Simulation summary

Within r²SCAN+rVV10, the etch step (*Ge)(*Si)SiH2 → the surface without it + SiH2(g) (SiH2 leaving; once the site has reacted with 1 H2) on Si0.5Ge0.5(100)-(2×1), with one H on each dimer atom (at the Si that starts bonded to H at 1.49, H at 1.49, Si at 2.35 and Ge at 2.39 Å, whose 2.39 Å bond breaks, whose 2.35 Å bond breaks, 1.22 nm² cell) (remark: one random arrangement of the alloy) is found to have a ΔZPE (separated products minus reactants) of -0.19 eV.

Within r²SCAN+rVV10, the reaction Zr-O + CH3OH → Zr-OCH3 + H-O of one molecule with one Zr-O bond in glassy ZrO2 (for one 2.01 Å Zr–O bond chosen for its low-energy transition state, attacked Zr coordinated by 7 O, leaving O by 2 Zr, Zr–O–Zr angle 150°) (remark: a learned potential made the glass; other bonds change too; the molecule falls apart with no barrier; includes a lasting rearrangement of the glass) is found to have a ZPE correction to the reaction energy (from the gas-phase molecule and pristine glass) of 0.12 eV.